According to scalar-relativistic CCSD(T), an isolated K⁰–Ni⁰ atom pair (lowest electronic state found, relative to the separated-atom limit) (remark: not checked against measurements; less sure, as one determinant describes the pair poorly) has an E_int at R = 1.6 Å of 3.506 eV and an E_int at R = 1.8 Å of 1.359 eV.
According to scalar-relativistic CCSD(T), an isolated Tc⁰–I⁰ atom pair (lowest electronic state found, relative to the separated-atom limit) (remark: not checked against measurements) has an E_int at R = 0.8 Å of 646.4 eV, an E_int at R = 0.9 Å of 411.4 eV, an E_int at R = 1 Å of 269.4 eV, an E_int at R = 1.1 Å of 178.5 eV, an E_int at R = 1.2 Å of 118.2 eV and an E_int at R = 1.3 Å of 78.77 eV.
At the scalar-relativistic MP2 level, the Si + Si system (two neutral atoms in free space) (lowest electronic state found, relative to the separated-atom limit) (remark: not checked against measurements) shows an E_int at R = 0.9 Å of 75.52 eV, an E_int at R = 1 Å of 50.87 eV, an E_int at R = 1.1 Å of 34.51 eV, an E_int at R = 1.2 Å of 23.00 eV, an E_int at R = 1.3 Å of 14.65 eV and an E_int at R = 1.4 Å of 8.585 eV.
According to scalar-relativistic ωB97M-V, an isolated Be⁰–Cd⁰ atom pair (lowest electronic state found, relative to the separated-atom limit) (remark: not checked against measurements) has an E_int at R = 0.125 Å of 8807.0 eV, an E_int at R = 0.15 Å of 6400.8 eV, an E_int at R = 0.2 Å of 3797.1 eV, an E_int at R = 0.25 Å of 2433.1 eV, an E_int at R = 0.3 Å of 1609.6 eV and an E_int at R = 0.35 Å of 1099.2 eV.
At the scalar-relativistic MP2 level, an isolated O⁰–As⁰ atom pair (lowest electronic state found, relative to the separated-atom limit) (remark: not checked against measurements) shows an E_int at R = 0.45 Å of 733.2 eV, an E_int at R = 0.5 Å of 535.7 eV, an E_int at R = 0.6 Å of 304.6 eV, an E_int at R = 0.7 Å of 183.0 eV, an E_int at R = 0.8 Å of 109.8 eV and an E_int at R = 0.9 Å of 62.39 eV.
According to scalar-relativistic r²SCAN, an isolated pair of neutral C and Se atoms (lowest electronic state found, relative to the separate atoms) (remark: not checked against measurements) has an E_int at R = 0.9 Å of 56.56 eV, an E_int at R = 1 Å of 31.70 eV, an E_int at R = 1.1 Å of 15.75 eV, an E_int at R = 1.2 Å of 5.832 eV, an E_int at R = 1.3 Å of -0.110 eV and an E_int at R = 1.4 Å of -3.496 eV.
At the scalar-relativistic CCSD(T) level, an isolated Br⁰–Pb⁰ atom pair (lowest electronic state found, relative to the separated-atom limit) (remark: not checked against measurements; lacks spin-orbit coupling, which matters here) shows an E_int at R = 1.1 Å of 164.1 eV, an E_int at R = 1.2 Å of 107.5 eV, an E_int at R = 1.3 Å of 71.30 eV, an E_int at R = 1.4 Å of 47.38 eV, an E_int at R = 1.5 Å of 31.20 eV and an E_int at R = 1.6 Å of 20.09 eV.
At the scalar-relativistic LDA level, an isolated Mg⁰–Os⁰ atom pair (lowest electronic state found, relative to the separated-atom limit) (remark: not checked against measurements) shows an E_int at R = 0.6 Å of 722.7 eV, an E_int at R = 0.7 Å of 423.4 eV and an E_int at R = 0.8 Å of 261.2 eV.
According to scalar-relativistic ωB97M-V, an isolated Ca⁰–Se⁰ atom pair (lowest electronic state found, relative to the separated-atom limit) (remark: not checked against measurements) has an E_int at R = 0.25 Å of 7495.9 eV, an E_int at R = 0.3 Å of 4874.5 eV, an E_int at R = 0.35 Å of 3357.4 eV, an E_int at R = 0.4 Å of 2414.8 eV, an E_int at R = 0.45 Å of 1730.1 eV and an E_int at R = 0.5 Å of 1242.6 eV.
At the scalar-relativistic LDA level, an isolated S⁰–Tc⁰ atom pair (lowest electronic state found, relative to the separated-atom limit) (remark: not checked against measurements) shows an E_int at R = 1.2 Å of 36.61 eV, an E_int at R = 1.3 Å of 20.97 eV, an E_int at R = 1.4 Å of 10.60 eV, an E_int at R = 1.5 Å of 3.965 eV, an E_int at R = 1.6 Å of -0.180 eV and an E_int at R = 1.8 Å of -4.218 eV.
According to scalar-relativistic CCSD(T), an isolated B⁰–S⁰ atom pair (lowest electronic state found, relative to the separated-atom limit) (remark: not checked against measurements) has an E_int at R = 0.7 Å of 91.75 eV, an E_int at R = 0.8 Å of 58.95 eV, an E_int at R = 0.9 Å of 35.71 eV, an E_int at R = 1 Å of 19.44 eV, an E_int at R = 1.1 Å of 8.692 eV and an E_int at R = 1.2 Å of 1.955 eV.
According to scalar-relativistic CCSD(T), an isolated K⁰–Sb⁰ atom pair (lowest electronic state found, relative to the separated-atom limit) (remark: not checked against measurements) has an E_int at R = 2 Å of 4.757 eV, an E_int at R = 2.2 Å of 2.534 eV, an E_int at R = 2.4 Å of 1.047 eV, an E_int at R = 2.6 Å of 0.100 eV and an E_int at R = 2.8 Å of -0.539 eV.